## Bi4V2O11 (P-1), holes
HSE06 with spin–orbit coupling results
highest power factor over relaxation time (300 K): 10 ×10¹⁰ W/(m K² s)
highest power factor over relaxation time (600 K): 16 ×10¹⁰ W/(m K² s)
highest power factor over relaxation time (900 K): 17 ×10¹⁰ W/(m K² s)

## LiTaO3 (P2_13), holes
HSE06 with spin–orbit coupling results
highest power factor over relaxation time (300 K): 32 ×10¹⁰ W/(m K² s)
highest power factor over relaxation time (600 K): 35 ×10¹⁰ W/(m K² s)
highest power factor over relaxation time (900 K): 35 ×10¹⁰ W/(m K² s)

## ErBi2O4Br (P4/mmm), electrons
r²SCAN with spin–orbit coupling results
highest power factor over relaxation time (300 K): 2.3 ×10¹⁰ W/(m K² s)
highest power factor over relaxation time (600 K): 6.4 ×10¹⁰ W/(m K² s)
highest power factor over relaxation time (900 K): 11 ×10¹⁰ W/(m K² s)

## Bi3NbO7 (C222_1), electrons
r²SCAN with spin–orbit coupling results
highest power factor over relaxation time (with a coefficient of at least 100 microvolt per K, 300 K): 7.9 ×10¹⁰ W/(m K² s)

## NaGaH3BP2O10 (C2/c), electrons
HSE06 with spin–orbit coupling results
highest power factor over relaxation time (300 K): 3.0 ×10¹⁰ W/(m K² s)
highest power factor over relaxation time (600 K): 8.4 ×10¹⁰ W/(m K² s)
highest power factor over relaxation time (900 K): 16 ×10¹⁰ W/(m K² s)

## TmAuGe (P6_3mc), holes
r²SCAN with spin–orbit coupling results
remark: The undoped crystal's own electrons and holes change the coefficient by 10 μV/K or more up to 10²⁰ per cm³ at 300 K, up to 10²⁰ at 600 K and up to 10²⁰ at 900 K, and the second set's often at heavier doping and lower temperature too. Those values, of which some even have their sign reversed, hang on the overlap, and on giving electrons and holes the same relaxation time. r2SCAN can close a real gap
highest power factor over relaxation time (300 K): 2.0 ×10¹⁰ W/(m K² s)
highest power factor over relaxation time (600 K): 7.8 ×10¹⁰ W/(m K² s)
highest power factor over relaxation time (900 K): 16 ×10¹⁰ W/(m K² s)

## AgBiIn4S8 (R3m), holes
HSE06 with spin–orbit coupling results
highest power factor over relaxation time (300 K): 20 ×10¹⁰ W/(m K² s)
highest power factor over relaxation time (600 K): 28 ×10¹⁰ W/(m K² s)
highest power factor over relaxation time (900 K): 30 ×10¹⁰ W/(m K² s)

## Sr2Nb2O7 (Cmcm), electrons
r²SCAN with spin–orbit coupling results
highest power factor over relaxation time (300 K): 4.0 ×10¹⁰ W/(m K² s)
highest power factor over relaxation time (600 K): 9.6 ×10¹⁰ W/(m K² s)
highest power factor over relaxation time (900 K): 20 ×10¹⁰ W/(m K² s)